Calculated properties

the reaction of HF₂⁻ with Ge(OSiH₃)₃-SiH₃ in water, breaking the Ge–Si bond (cluster model of native-oxide-covered SiGe) (3 added explicit waters, c(etchant) = 1 mol/L, along the associative path) was studied in ωB97M-V/SMD//B3LYP-D4 (remark: this method missed its lab check; B3LYP-D4 and ωB97M-V disagree, so the saddle may be misplaced; ωB97M-V's barriers for Ge and SiGe are far above those from measured etch rates), where its activation free energy at 25 °C (largest rise from the reactants or any earlier minimum) equals 164.7 kJ mol⁻¹, its log10(k_Eyring/s⁻¹) per bond at 25 °C with 1 mol/L etchant equals -16.1 and its dilute-limit log k at 25 °C (k = second-order Eyring rate constant per bond in M⁻¹ s⁻¹) equals -16.1.

Within r2SCAN-D4/SMD//B3LYP-D4, the aqueous oxidation of the Si-H bond of Si(NH2)3-H (a cluster model of hydrogen-rich nitride or polysilazane) by H2O2 (alternative path (not the lowest found) via multi-step oxidation, 3 extra explicit waters, 1 M etchant) (remark: this method missed its lab check; the vibrations don't confirm a saddle) is found to have an activation free energy at 25 °C (largest rise from the reactants or any earlier minimum) of 44.3 kJ mol⁻¹.

the aqueous cleavage of the Ge-Si bond of Ge(SiH3)2(OH)-SiH3 (a cluster model of SiGe) by HF (3 further explicit waters, etchant at 1 mol/L, direct path with no adduct) was studied in ωB97M-V/C-PCM//B3LYP-D4 (remark: this method missed its lab check; ωB97M-V's barriers for Ge and SiGe are far above those from measured etch rates), where its activation free energy at 25 °C (largest rise from the reactants or any earlier minimum) equals 166.7 kJ mol⁻¹ and its log10(k_Eyring/s⁻¹) per bond at 25 °C with 1 mol/L etchant equals -16.4.

the attack of OH⁻ on Si(OH)₃-OSn(OH)₃ (a cluster representing tin silicate) that breaks the Si–O bond in water (3 extra explicit H2O, [etchant] = 1 M, associative alternative to the lowest pathway found) was studied in LC-ωPBE-D3(BJ)/SMD//B3LYP-D4 (remark: this method missed its lab check; the metal has fewer neighbors than in many solids, so may react far more easily than its film; the metal may hold too few waters; forms with a further bridge, which can be much lower, were left out), where its activation free energy at 25 °C (largest rise from the reactants or any earlier minimum) equals 100.2 kJ mol⁻¹.

Within r2SCAN-D4/SMD//B3LYP-D4, H₃O⁺-mediated Sn–O bond hydrolysis in Sn(OH)₂F–OSn(OH)₃ (SnO₂ cluster model) in aqueous solution (microsolvated by 3 additional H2O, c(etchant) = 1 mol/L, bond hydrolysis) (remark: this method missed its lab check; the metal has fewer neighbors than in many solids, so may react far more easily than its film; the metal may hold too few waters; ωB97M-V's barriers on metals are below measured ones; forms with a further bridge, which can be much lower, were left out) is found to have an activation free energy at 25 °C (largest rise from the reactants or any earlier minimum) of 44.5 kJ mol⁻¹ and a log10(k_Eyring/s⁻¹) per bond at 25 °C with 1 mol/L etchant of 5.0.

Within ωB97M-V/C-PCM//B3LYP-D4, Si–O bond cleavage in Si(OSiH₃)₂(OH)-OSiH₃ (a cluster model of SiO₂) by F⁻ in aqueous solution (3 added explicit waters, c(etchant) = 1 mol/L, along the associative path) (remark: this method missed its lab check) is found to have an activation free energy at 25 °C (largest rise from the reactants or any earlier minimum) of 66.9 kJ mol⁻¹ and a log10(k_Eyring/s⁻¹) per bond at 25 °C with 1 mol/L etchant of 1.1.

HCl-induced splitting of In(OH)₂(H₂O)-PH₂ (InP model cluster) at its In–P bond under aqueous conditions (with 3 extra waters treated explicitly, 1 mol L⁻¹ preassembled etchant, metal first coordinates the incoming group) was studied in r2SCAN-D4/SMD//B3LYP-D4 (remark: this method missed its lab check; the metal has fewer neighbors than in many solids, so may react far more easily than its film; the metal may hold too few waters; ωB97M-V's barriers on metals are below measured ones), where its activation free energy at 25 °C (largest rise from the reactants or any earlier minimum) equals 77.6 kJ mol⁻¹ and its log10 of the Eyring rate constant per bond (s⁻¹) at 25 °C and 1 M preassociated etchant equals -0.8.

Within ωB97M-V/SMD//B3LYP-D4, the aqueous GeF₃-H + F⁻ reaction (Ge–H scission) (3 extra explicit H2O, [etchant] = 1 M, associative alternative to the lowest pathway found) (remark: this method missed its lab check; rough, as a constrained structure stands in for a saddle; ωB97M-V's barriers for Ge and SiGe are far above those from measured etch rates) is found to have an activation free energy at 25 °C (largest rise from the reactants or any earlier minimum) of 96.7 kJ mol⁻¹.

Within ωB97M-V/C-PCM//B3LYP-D4, the aqueous-phase hydrolysis of the Si-O linkage by water in the Si(OSiH₃)F₂-OSiH₃ cluster representing SiO₂ (associative mechanism in pure water, 3 extra explicit H2O, alternative to the lowest-energy path found) (remark: this method missed its lab check) is found to have an activation free energy at 25 °C (largest rise from the reactants or any earlier minimum) of 57.0 kJ mol⁻¹.

the aqueous cleavage of the Hf-O bond of Hf(OH)3-OTi(OH)3 (a cluster model of doped or mixed HfO2) by HF2⁻ (with 3 more explicit water molecules and 1 mol dm⁻³ etchant, entering group attaches to the metal first, not the most favourable route found) was studied in LC-ωPBE-D3(BJ)/SMD//B3LYP-D4 (remark: this method missed its lab check; the vibrations don't confirm a saddle; the metal has fewer neighbors than in many solids, so may react far more easily than its film; the metal may hold too few waters; ωB97M-V's barriers on metals are below measured ones; forms with a further bridge, which can be much lower, were left out), where its activation free energy at 25 °C (largest rise from the reactants or any earlier minimum) equals 76.2 kJ mol⁻¹.

Within ωB97M-V/C-PCM//B3LYP-D4, Si–C bond cleavage by aqueous NH₂O⁻ in the low-k organosilicate cluster model Si(OH)₃-CH₃ (3 added explicit waters, c(etchant) = 1 mol/L, along the associative path) (remark: this method missed its lab check; B3LYP-D4 and ωB97M-V disagree, so the saddle may be misplaced) is found to have an activation free energy at 25 °C (largest rise from the reactants or any earlier minimum) of 139.3 kJ mol⁻¹ and a log10(k_Eyring/s⁻¹) per bond at 25 °C with 1 mol/L etchant of -11.6.

the aqueous cleavage of the Ga-As bond of Ga(OH)2(H2O)-AsH2 (a cluster model of GaAs) by water (helped by NH3) (3 further explicit waters, etchant at 1 mol/L, hydrolysis) was studied in r2SCAN-D4/SMD//B3LYP-D4 (remark: this method missed its lab check; the metal has fewer neighbors than in many solids, so may react far more easily than its film; the metal may hold too few waters; ωB97M-V's barriers on metals are below measured ones), where its Δ‡G at 25 °C (greatest increase from the reactants or any preceding local minimum, counting those off the path) equals 81.6 kJ mol⁻¹ and its log10(k_Eyring/s⁻¹) per bond at 25 °C with 1 mol/L etchant equals -1.5.

the aqueous cleavage of the Ge-F bond of Ge(OH)3-F by H2O2 (keeping its O-O bond) (3 added explicit waters, c(etchant) = 1 mol/L, along the associative path) was studied in LC-ωPBE-D3(BJ)/SMD//B3LYP-D4 (remark: this method missed its lab check), where its activation free energy at 25 °C (largest rise from the reactants or any earlier minimum) equals 55.1 kJ mol⁻¹ and its log10(k_Eyring/s⁻¹) per bond at 25 °C with 1 mol/L etchant equals 3.1.

Within ωB97M-V/C-PCM//B3LYP-D4, the aqueous cleavage of the B-O bond of B(OH)2-OSi(OH)3 (a cluster model of borosilicate glass) by two HF (3 further explicit waters, etchant at 1 mol/L, its parts already together, associative path) (remark: this method missed its lab check) is found to have an activation free energy at 25 °C (largest rise from the reactants or any earlier minimum) of 50.9 kJ mol⁻¹ and a log10 of the Eyring rate constant per bond (s⁻¹) at 25 °C and 1 M preassociated etchant of 3.9.

Si–O bond cleavage in Si(OH)₃-OAs(OH)₂ (a cluster model of As-doped oxide) by aqueous H₃PO₄ (3 extra explicit H2O, [etchant] = 1 M, associative alternative to the lowest pathway found) was studied in r2SCAN-D4/SMD//B3LYP-D4 (remark: this method missed its lab check), where its activation free energy at 25 °C (largest rise from the reactants or any earlier minimum) equals 59.6 kJ mol⁻¹.

the cleavage of the Ge–H bond in the SiGe cluster model Ge(SiH₃)₂(OH)-H by aqueous F⁻ (3 added explicit waters, c(etchant) = 1 mol/L, along the associative path) was studied in ωB97M-V/C-PCM//B3LYP-D4 (remark: this method missed its lab check; ωB97M-V's barriers for Ge and SiGe are far above those from measured etch rates), where its activation free energy at 25 °C (largest rise from the reactants or any earlier minimum) equals 134.5 kJ mol⁻¹ and its log10(k_Eyring/s⁻¹) per bond at 25 °C with 1 mol/L etchant equals -10.8.

the reaction in which H₂O₂ in water oxidizes the gallium–nitrogen bond of the GaN model cluster Ga(OH)₂(H₂O)-NH₂ (stepwise oxidative pathway, 1 M etchant, 3 added explicit waters) was studied in ωB97M-V/SMD//B3LYP-D4 (remark: this method missed its lab check; probably too high, as this functional overestimates saddles with a long O-O bond; the metal has fewer neighbors than in many solids, so may react far more easily than its film; the metal may hold too few waters; ωB97M-V's barriers on metals are below measured ones), where its activation free energy at 25 °C (largest rise from the reactants or any earlier minimum) equals 162.2 kJ mol⁻¹ and its log10(k_Eyring/s⁻¹) per bond at 25 °C with 1 mol/L etchant equals -15.6.

Within LC-ωPBE-D3(BJ)/SMD//B3LYP-D4, the aqueous cleavage of the Y-O bond of YCl2(H2O)-OY(OH)2(H2O) (a cluster model of Y2O3) by OH⁻ (3 further explicit waters, etchant at 1 mol/L, hydrolysis) (remark: this method missed its lab check; rough, as its top isn't a saddle; the metal has fewer neighbors than in many solids, so may react far more easily than its film; the metal may hold too few waters; ωB97M-V's barriers on metals are below measured ones; forms with a further bridge, which can be much lower, were left out) is found to have an activation free energy at 25 °C (largest rise from the reactants or any earlier minimum) of 50.5 kJ mol⁻¹ and a log10(k_Eyring/s⁻¹) per bond at 25 °C with 1 mol/L etchant of 3.9.

OH⁻-mediated Si–O cleavage of SiF₃-OGe(OH)₃, a cluster model of oxidized SiGe, in aqueous solution (3 added explicit waters, c(etchant) = 1 mol/L, along the associative path) was studied in ωB97M-V/C-PCM//B3LYP-D4 (remark: this method missed its lab check), where its activation free energy at 25 °C (largest rise from the reactants or any earlier minimum) equals 72.6 kJ mol⁻¹ and its log10(k_Eyring/s⁻¹) per bond at 25 °C with 1 mol/L etchant equals 0.1.

Within PBE0-D3(BJ)/SMD//B3LYP-D4, the cleavage of the Si–H bond in the SiGe cluster model SiH(GeH₃)F-H by aqueous F⁻ (3 added explicit waters, c(etchant) = 1 mol/L, along the associative path) (remark: this method missed its lab check) is found to have an activation free energy at 25 °C (largest rise from the reactants or any earlier minimum) of 88.7 kJ mol⁻¹ and a log10(k_Eyring/s⁻¹) per bond at 25 °C with 1 mol/L etchant of -2.7.

the Si-N cleavage reaction in silicon nitride wet etching by aqueous H₂PO₄⁻ (model cluster SiF₃-NHSiH₃) (3 extra explicit H2O, [etchant] = 1 M, associative alternative to the lowest pathway found) was studied in PBE0-D3(BJ)/SMD//B3LYP-D4 (remark: this method missed its lab check; ωB97M-V's Si-N barriers are far below those from measured etch rates), where its activation free energy at 25 °C (largest rise from the reactants or any earlier minimum) equals 37.8 kJ mol⁻¹.

the aqueous cleavage of the Si-O bond of Si(OH)3-OAl(OH)2(H2O) (a cluster model of a silicate of Al) by HF with H3O⁺ (3 further explicit waters, etchant at 1 mol/L, its parts already together, associative path) was studied in ωB97M-V/C-PCM//B3LYP-D4 (remark: this method missed its lab check; the metal has fewer neighbors than in many solids, so may react far more easily than its film; the metal may hold too few waters; forms with a further bridge, which can be much lower, were left out), where its activation free energy at 25 °C (largest rise from the reactants or any earlier minimum) equals 67.6 kJ mol⁻¹ and its log10 of the Eyring rate constant per bond (s⁻¹) at 25 °C and 1 M preassociated etchant equals 1.0.

Within LC-ωPBE-D3(BJ)/SMD//B3LYP-D4, the aqueous cleavage of the Si-N bond of Si(OH)3-NHSiH3 (a cluster model of silicon nitride) by H2O2 (keeping its O-O bond) (3 added explicit waters, c(etchant) = 1 mol/L, along the associative path) (remark: this method missed its lab check; ωB97M-V's Si-N barriers are far below those from measured etch rates) is found to have an activation free energy at 25 °C (largest rise from the reactants or any earlier minimum) of 89.3 kJ mol⁻¹ and a log10(k_Eyring/s⁻¹) per bond at 25 °C with 1 mol/L etchant of -2.8.

Within LC-ωPBE-D3(BJ)/SMD//B3LYP-D4, HF-induced splitting of Si(OSiH₃)(OH)₂-OSiH₃ (SiO₂ model cluster) at its Si–O bond under aqueous conditions (1 further explicit water, etchant at 1 mol/L, associative path) (remark: this method missed its lab check) is found to have an activation free energy at 25 °C (largest rise from the reactants or any earlier minimum) of 83.8 kJ mol⁻¹ and a log10(k_Eyring/s⁻¹) per bond at 25 °C with 1 mol/L etchant of -1.9.